Calculated properties

Q: What does r2SCAN+rVV10 give for Li2CdSnS4 (C2221)?
A: The calculated VBM–CBM gap is 2.52 eV.
In experiments on Li2CdSnS4 (orthorhombic, Pmn21), the band gap is 3.26 eV.

Q: What does r²SCAN give for the (221) surface of Ag3PO4 (P-43n) (remark: perhaps lowered by a distortion)?
A: The specific surface energy is 0.65 J/m².

Q: What does r²SCAN give for NbFeAs (F-43m)?
A: The calculated VBM–CBM gap is 0.81 eV.

Task: estimate the r2SCAN+rVV10 result for Ta2Pt3Se4S4 (Pbam).
Answer: formation energy from the elements -0.76 eV per atom

Task: estimate the r²SCAN result for Cu2WTe4 (I-42m).
Answer: elastic shear modulus 13 GPa and modulus of elasticity in tension 32 GPa

Task: estimate the r2SCAN+rVV10 result for the (110) surface of chalcopyrite BeSiAs2.
Answer: VBM depth below vacuum (semi-local functional) 5.37 eV and semi-local DFT electron affinity (EA) 4.10 eV

Task: estimate the r²SCAN result for Al as a dilute alloying solute in hexagonal titanium diboride.
Answer: enthalpy of solution of Al substituting for B 3.08 eV, E_sol(Al_B) at the solubility limit 3.67 eV and change in supercell volume on replacing one boron atom with aluminum 11.6 Å3

Task: estimate the r²SCAN result for ScNiAl (Cmcm).
Answer: theoretical density 4.71 g/cc, signed distance to the hull of all other phases (positive above) 24 meV per atom, cohesive energy Ec 4.71 eV per atom and density of states at the Fermi level 0.60 per eV per atom